Simulation summary

hexagonal Ta5NbN6 (space group #174) (+1.2% uniaxial strain along [11-20]) was studied in GGA-PBEsol, where its average strain perpendicular to the loading direction equals -0.297 %. tetragonal IrPd2NiGe2 (space group #115) (+1.6% uniaxial strain along [001]) was studied in GGA-PBE, where its average strain perpendicular to the loading direction equals -0.592 %. Within GGA-PBE, trigonal ordered Mg0.5Zn0.5Se (space group #156) (+0.5% uniaxial strain along [1-100]) is found to have an average strain perpendicular to the loading direction of -0.155 %. Within GGA-PBEsol, hexagonal TiNbAlC (space group #187) (+2% uniaxial strain along [0001]) is found to have an average strain perpendicular to the loading direction of -0.412 %. trigonal CaBe2As2 (space group #164) (+1% uniaxial strain along [0001]) was studied in r²SCAN, where its average strain perpendicular to the loading direction equals -0.170 %. Within GGA-PBE, trigonal CoNiAs2 (space group #164) (-1.6% uniaxial strain along [11-20]) is found to have an average strain perpendicular to the loading direction of 0.571 %. Within r²SCAN, hexagonal ZrCo6Ge3Si3 (space group #187) (-0.8% uniaxial strain along [1-100]) is found to have an average strain perpendicular to the loading direction of 0.166 %. Within GGA-PBE, ScAlO3 (space group R32) (-2.4% uniaxial strain along [0001]) is found to have an average strain perpendicular to the loading direction of 0.573 %. Within GGA-PBEsol, YScInN3 (space group P3m1) (-3% uniaxial strain along [0001]) is found to have an average strain perpendicular to the loading direction of 0.691 %. KMo2AgC2 (space group P-6m2) (+0.75% uniaxial strain along [0001]) was studied in GGA-PBE, where its average strain perpendicular to the loading direction equals -0.153 %. Within GGA-PBEsol, trigonal ordered Sn0.2Si0.8C (space group #156) (-1% uniaxial strain along [0001]) is found to have an average strain perpendicular to the loading direction of 0.123 %. trigonal ordered In0.5Al0.5Sb (space group #156) (+1% uniaxial strain along [11-20]) was studied in r²SCAN, where its average strain perpendicular to the loading direction equals -0.248 %. Within PBE+D3(BJ), 1T-HfSe2 (space group P-3m1) (+1.6% uniaxial strain along [11-20]) is found to have an average strain perpendicular to the loading direction of -0.288 %. Within GGA-PBEsol, tetragonal ordered Sc0.5In0.5N (space group #123) (-1% uniaxial strain along [110]) is found to have an average strain perpendicular to the loading direction of 0.289 %. Within GGA-PBEsol, tetragonal Cs3Rb2Br2I3 (space group #139) (+0.8% uniaxial strain along [001]) is found to have an average strain perpendicular to the loading direction of -0.073 %. Within PBE+D3(BJ), hexagonal InGaSSe (space group #187) (-2% uniaxial strain along [1-100]) is found to have an average strain perpendicular to the loading direction of 0.528 %. rhombohedral LuAu3Al7 (space group #167) (-1% uniaxial strain along [11-20]) was studied in r²SCAN, where its average strain perpendicular to the loading direction equals 0.276 %. Within GGA-PBE, rhombohedral B6P (boron subphosphide) (space group #166) (+0.5% uniaxial strain along [0001]) is found to have an average strain perpendicular to the loading direction of -0.063 %. Within GGA-PBEsol, trigonal Li2F (space group #164) (-0.8% uniaxial strain along [11-20]) is found to have an average strain perpendicular to the loading direction of 0.128 %. rhombohedral Bi7Sb (space group #160) (+2% uniaxial strain along [0001]) was studied in GGA-PBE, where its average strain perpendicular to the loading direction equals -0.385 %. ZrO2 (space group P42/nmc) (-1% uniaxial strain along [001]) was studied in GGA-PBEsol, where its average strain perpendicular to the loading direction equals 0.114 %. Fe3Pt2Ni3 (space group P4mm) (-1.5% uniaxial strain along [110]) was studied in GGA-PBEsol, where its average strain perpendicular to the loading direction equals 0.424 %. trigonal ordered Mg0.25Zn0.75O (space group #156) (-1.6% uniaxial strain along [1-100]) was studied in DFT-LDA, where its average strain perpendicular to the loading direction equals 0.592 %. trigonal Al3P2As (space group #156) (-1.5% uniaxial strain along [1-100]) was studied in GGA-PBE, where its average strain perpendicular to the loading direction equals 0.370 %. Within GGA-PBEsol, rhombohedral InGaPSb (space group #160) (+2.25% uniaxial strain along [0001]) is found to have an average strain perpendicular to the loading direction of -0.643 %. Within GGA-PBE, trigonal TaWC2 (space group #156) (-1.2% uniaxial strain along [1-100]) is found to have an average strain perpendicular to the loading direction of 0.456 %. Within GGA-PBE, hexagonal tungsten mononitride (space group #187) (+0.8% uniaxial strain along [1-100]) is found to have an average strain perpendicular to the loading direction of -0.202 %. TiNbRu2 (space group P4/mmm) (-0.75% uniaxial strain along [110]) was studied in GGA-PBEsol, where its average strain perpendicular to the loading direction equals 0.263 %. Within PBE+D3(BJ), TaMoS2Se2 (space group P-6m2) (-1.5% uniaxial strain along [1-100]) is found to have an average strain perpendicular to the loading direction of 0.285 %. WMo2N3 (space group P-6m2) (-3% uniaxial strain along [0001]) was studied in GGA-PBEsol, where its average strain perpendicular to the loading direction equals 0.914 %. hexagonal PdNiAs (space group #189) (+1.2% uniaxial strain along [11-20]) was studied in GGA-PBE, where its average strain perpendicular to the loading direction equals -0.469 %. rhombohedral Fe2O3 (ferric oxide) (space group #167) (-1% uniaxial strain along [11-20]) was studied in GGA-PBE, where its average strain perpendicular to the loading direction equals 0.445 %.